Al2Sr2SiO7 (Cmm2, orthorhombic), temperature: 300 | Boltzmann equation in r2SCAN | mean lattice thermal conductivity at 300 K by the Boltzmann equation in r2SCAN: 3.92 W/(m K) | lattice thermal conductivity in its worst direction at 300 K by the Boltzmann equation in r2SCAN: 3.50 W/(m K) | ratio of the best direction's lattice thermal conductivity to the worst's at 300 K by the Boltzmann equation in r2SCAN: 1.18 | mean width of the phonons, as a share of their frequency, in r2SCAN at 300 K: 1.8 % | share of the lattice thermal conductivity that is tunnelling between modes at 300 K by the Boltzmann equation in r2SCAN: 14.39 %
Ni2Co3O8 (C2/m) | r2SCAN | transmittance of daylight through a film 10 nm thick: 43 % | plasmonic quality −ε1/ε2 at 633 nm: 0.00 | reflectance at 633 nm: 32 % | contrast of the reflectance between polarisations at 633 nm: 11 points | mean ε2 of the transitions between bands from 800 to 2500 nm: 12.1 | mean absorption of a small sphere in water from 700 to 1350 nm: 6.7 μm² per μm³
InAs (P4_2/mnm, tetragonal), (100)-oriented surface | r2SCAN+rVV10 | surface energy: 0.5 J/m² [experimental value: InAs (F-43m): surface energy 0.43 J/m² (single crystal, (110) face, indentation)]
HgRh4Y3 (R-3m, rhombohedral), (0001)-oriented surface | PBEsol | work function: 4.3 eV